| formula | case | method | remark | log10 of the forward rate constant in s⁻¹ at 200 °C | log10 of the forward rate constant in s⁻¹ at 300 °C | log10 of the forward rate constant in s⁻¹ at 400 °C | log10 of the site-normalized backward rate constant in s⁻¹ at unit coverages, 300 °C |
|---|---|---|---|---|---|---|---|
| SiF3* → SiF2* + F* on Mo(321) | - | harmonic transition-state theory on rev-vdW-DF2 | this method missed its lab check on barriers | 10.9 | 11.3 | 11.6 | 5.1 |
| elementary step Ru(acac)(CO)* → Ru(CO)* + acac* over Ru(10-15) | acac: acetylacetonate | harmonic transition-state theory on rev-vdW-DF2 | this method missed its lab check on barriers; the barrier may be too low, as DFT didn't follow the whole path | 7.3 | 8.2 | 8.9 | 7.0 |